## Ti2VO5 (C2/c)
r2SCAN+U results
average volume per atom: 11 Å3/atom